Computed values

compound; space group; case; functional; remark; result
HfO2; P42/nmc; As on O's site, in the growth that favours it most, with chemical potentials relative to the elements of -0.22 eV for As and -4.59 eV for O; r2SCAN with HSE06 band edges; "an unsure finite-size correction; not checked against measurements"; defect formation energy at the valence band maximum (q = +7) -17.99 eV
4H-SiC; -; interstitial magnesium atom, in the growth that favours it most, with chemical potentials relative to the elements of -0.01 eV for Mg; r2SCAN with HSE06 band edges + a hydrogenic model with r2SCAN's band mass; "a lower state may be missing; not checked against measurements"; "defect formation energy at the valence band maximum (q = +1) 4.98 eV; defect formation energy at the valence band maximum (q = 0) 8.07 eV"
h-BN; P63/mmc; interstitial Ni, in the growth that favours it most, with chemical potentials relative to the elements of 0 eV for Ni; r2SCAN+rVV10 with HSE06 band edges; "a lower state may be missing; an unsure finite-size correction; not checked against measurements"; defect formation energy at the valence band maximum (q = +2) -0.14 eV
rutile SnO2; P42/mnm, No. 136; silicon-on-tin substitution, in the growth that favours it most, with chemical potentials relative to the elements of -3.45 eV for Si and 0 eV for Sn; r2SCAN with HSE06 band edges + a polaron self-interaction correction; not checked against measurements; defect formation energy at the valence band maximum (q = +1) 1.12 eV
WO3; P21/c; F on O's site, on the 4e site with 2 W neighbours at a mean 1.91 Å, in the growth that favours it most, with chemical potentials relative to the elements of -3.08 eV for F and -2.3 eV for O; r2SCAN with HSE06 band edges + a hydrogenic model with r2SCAN's band mass; not checked against measurements; defect formation energy at the valence band maximum (q = 0) 0.07 eV
α-quartz SiO2; -; arsenic-on-oxygen substitution, with the pure elements as reservoirs; HSE06; not checked against measurements; "defect formation energy at the valence band maximum (q = 0) 7.17 eV; defect formation energy at the valence band maximum (q = -1) 12.33 eV"
alpha-AlF3; R-3c; C on Al's site, with the pure elements as reservoirs; HSE06; not checked against measurements; defect formation energy at the valence band maximum (q = -3) 37.85 eV
rhombohedral Ga1 In1 O4 Zn1; R3m, No. 160; sodium-on-indium substitution, in the growth that favours it most, with chemical potentials relative to the elements of -2.34 eV for Na and -2.98 eV for In; r2SCAN with HSE06 band edges; not checked against measurements; "defect formation energy at the valence band maximum (q = 0) 4.70 eV; defect formation energy at the valence band maximum (q = -2) 6.10 eV; defect formation energy E^f for a mid-gap Fermi level 3.08 eV"
α-Si3N4; -; vanadium-on-silicon substitution, on the 6c site with 4 N neighbours at a mean 1.74 Å, in the growth that favours it most, with chemical potentials relative to the elements of -1.68 eV for V and -1.6 eV for Si; r2SCAN with HSE06 band edges; "an unsure finite-size correction; not checked against measurements"; "defect formation energy at the valence band maximum (q = -3) 16.74 eV; defect formation energy at the valence band maximum (q = -4) 22.93 eV; defect formation energy at the valence band maximum (q = -5) 29.45 eV"
ScAl7N8; Cm; interstitial As, an ordered alloy, with the pure elements as reservoirs; HSE06; "a lower state may be missing; the guest may have taken a host atom's site; not checked against measurements"; defect formation energy at the valence band maximum (q = -3) 20.03 eV
cuprite (Cu2O); -; magnesium-on-copper substitution, in the growth that favours it most, with chemical potentials relative to the elements of -4.38 eV for Mg and 0 eV for Cu; r2SCAN with HSE06 band edges; not checked against measurements; "defect formation energy at the valence band maximum (q = +1) 1.58 eV; defect formation energy E^f for a mid-gap Fermi level 2.60 eV"
zinc-blende InP; F-43m, No. 216; gallium-on-indium substitution, in the growth that favours it most, with chemical potentials relative to the elements of -0.32 eV for Ga and 0 eV for In; r2SCAN+rVV10 with HSE06 band edges; not checked against measurements; "defect formation energy at the valence band maximum (q = 0) 0.17 eV; defect formation energy E^f for a mid-gap Fermi level 0.17 eV"
monoclinic As2Se3; P21/c; Sn on As's site, on the 4e site with 3 Se neighbours at a mean 2.42 Å, in the growth that favours it most, with chemical potentials relative to the elements of -0.87 eV for Sn and 0 eV for As; r2SCAN+rVV10 with HSE06 band edges; not checked against measurements; "defect formation energy at the valence band maximum (q = +1) 0.33 eV; defect formation energy at the valence band maximum (q = 0) 0.95 eV; defect formation energy at the valence band maximum (q = -1) 1.77 eV; defect formation energy E^f for a mid-gap Fermi level 0.77 eV"
beta-Ga2O3; C2/m, No. 12; magnesium-on-gallium substitution, on the 4i site with 6 O neighbours at a mean 2.00 Å, in the growth that favours it most, with chemical potentials relative to the elements of -5.22 eV for Mg and -3.57 eV for Ga; r2SCAN with HSE06 band edges + a polaron self-interaction correction; not checked against measurements; defect formation energy at the valence band maximum (q = 0) 1.93 eV
diamond cubic Si; -; rhodium at a substitutional site, in the growth that favours it most, with chemical potentials relative to the elements of -1.72 eV for Rh and 0 eV for Si; r2SCAN with HSE06 band edges; "the defect may not keep this charge in a larger cell; not checked against measurements"; defect formation energy at the valence band maximum (q = -2) 5.09 eV
2H-WSe2; P63/mmc; Zn on W's site, in the growth that favours it most, with chemical potentials relative to the elements of -1.66 eV for Zn and -1.83 eV for W; r2SCAN+rVV10 with HSE06 band edges; "the defect may not keep this charge in a larger cell; not checked against measurements"; defect formation energy at the valence band maximum (q = +2) 4.32 eV
ferroelectric LiNbO3; R3c; Cr on Li's site, in the growth that favours it most, with chemical potentials relative to the elements of -0.8 eV for Cr and -2 eV for Li; r2SCAN with HSE06 band edges; not checked against measurements; "defect formation energy at the valence band maximum (q = +4) -11.05 eV; defect formation energy at the valence band maximum (q = +3) -9.60 eV; defect formation energy at the valence band maximum (q = +2) -7.72 eV; defect formation energy E^f for a mid-gap Fermi level -2.69 eV"
zinc-blende ZnTe; -; gallium-on-zinc substitution, in the growth that favours it most, with chemical potentials relative to the elements of 0 eV for Ga and -0.24 eV for Zn; r2SCAN+rVV10 with HSE06 band edges; not checked against measurements; "defect formation energy at the valence band maximum (q = +1) -0.60 eV; defect formation energy at the valence band maximum (q = -1) 2.84 eV"
tetragonal ZrO2; -; zinc-on-zirconium substitution, in the growth that favours it most, with chemical potentials relative to the elements of -2.18 eV for Zn and -8.96 eV for Zr; r2SCAN with HSE06 band edges; not checked against measurements; "defect formation energy at the valence band maximum (q = +3) 0.29 eV; defect formation energy at the valence band maximum (q = +2) 1.28 eV; defect formation energy at the valence band maximum (q = +1) 2.26 eV; defect formation energy at the valence band maximum (q = 0) 3.15 eV; defect formation energy at the valence band maximum (q = -1) 5.08 eV; defect formation energy at the valence band maximum (q = -2) 6.15 eV"
α-TeO2; P41212, No. 92; tin-on-tellurium substitution, in the growth that favours it most, with chemical potentials relative to the elements of -2.64 eV for Sn and 0 eV for Te; r2SCAN with HSE06 band edges; not checked against measurements; "defect formation energy at the valence band maximum (q = 0) 2.09 eV; defect formation energy at the valence band maximum (q = -1) 4.45 eV; defect formation energy at the valence band maximum (q = -2) 6.85 eV; defect formation energy E^f for a mid-gap Fermi level 2.09 eV"
cubic SrTiO3; -; interstitial chromium atom, in the growth that favours it most, with chemical potentials relative to the elements of 0 eV for Cr; r2SCAN with HSE06 band edges; "a lower state may be missing; an unsure finite-size correction; not checked against measurements"; "defect formation energy at the valence band maximum (q = +6) -7.83 eV; defect formation energy at the valence band maximum (q = +5) -7.29 eV"
zinc-blende AlAs; F-43m, No. 216; interstitial cobalt atom, in the growth that favours it most, with chemical potentials relative to the elements of -0.17 eV for Co; r2SCAN with HSE06 band edges; "a lower state may be missing; an unsure finite-size correction; not checked against measurements"; defect formation energy at the valence band maximum (q = +3) 1.61 eV
monoclinic Hf1 O4 Zr1; P21, No. 4; interstitial fluorine atom, an ordered alloy, with the pure elements as reservoirs; HSE06; "a lower state may be missing; the guest may have taken a host atom's site; not checked against measurements"; "defect formation energy at the valence band maximum (q = +3) -3.13 eV; defect formation energy at the valence band maximum (q = +2) -2.77 eV; defect formation energy at the valence band maximum (q = +1) -2.23 eV"
B-Ta2O5; -; molybdenum-on-tantalum substitution, with the pure elements as reservoirs; HSE06; "not converged with the cell's size; a hybrid suits this metal reservoir poorly; not checked against measurements"; defect formation energy at the valence band maximum (q = -3) 15.76 eV